Simulation summary

| compound | space group | theory | remark | compression modulus [GPa] |
|---|---|---|---|---|
| PdTl₂Cl₆ | Fm3̄m, cubic | PET-MAD-S 1.6 (machine-learned potential) | - | 18 |
| Y₂AlN₃ | C2/m, monoclinic | MACE-MPA-0 (machine-learned potential) | - | 152 |
| Y₂ScIn₃Se₆ | C2/m, monoclinic | PBEsol | - | 44 |
| NbWGe₄ | C2/m, monoclinic | MACE-MPA-0 (machine-learned potential) | - | 158 |
| La4PtNi3 | Pmm2 | PBEsol | - | 70 |
| Rb2PdI6 | I4/m | PBEsol | doubtful: it relaxed to a cell whose proportions differ from the given one's by over 8% | 14 |
| SrYAu2Zn2 | P-3m1 | PBEsol | - | 64 |
| Ca₂ZnNBi | P4/mmm, tetragonal | PET-OMAD-S (machine-learned potential) | - | 66 |
| Mg2LaInSi | I4mm | PBEsol | - | 60 |
| Li2YLuS4 | I-4m2 | r2SCAN | - | 60 |
| LuTlPo2 | R-3m | optB88-vdW | - | 33 |
| SrLiBiTe₃ | P2₁/m, monoclinic | MACE-MPA-0 (machine-learned potential) | - | 29 |
| Zn₂CdHg₄STe₆ | Cm, monoclinic | PET-MAD-S 1.6 (machine-learned potential) | - | 43 |
| wolframite-type GaNbO₄ | - | r2SCAN | - | 216 |
| Sn3Si2C | Cm | PET-OMAD-S (machine-learned potential) | - | 65 |
| Ti₅Nb | P2/m, monoclinic | r2SCAN | - | 122 |
| SrAu₂Zn₂ | P4/nmm, tetragonal | PET-OMat-S (machine-learned potential) | - | 62 |
| ordered Mg₀.₄Cd₀.₆S₀.₂Te₀.₈ | R3m, rhombohedral | PBEsol | - | 41 |
| PdNiCu₄ | P4/mmm, tetragonal | PET-OMat-S (machine-learned potential) | - | 158 |
| Hf3PtS8 | P2/m | rVV10 | - | 38 |
| Ta₂AuAl | I4/mmm, tetragonal | PET-MAD-S 1.6 (machine-learned potential) | - | 185 |
| V2Ru | P-3m1 | MACE-MPA-0 (machine-learned potential) | - | 246 |
| ordered Ga₀.₇₅Al₀.₂₅P₀.₇₅As₀.₂₅ | Pm, monoclinic | PBEsol | - | 81 |
| La₂Rh₂Au | P2/m, monoclinic | r2SCAN | - | 84 |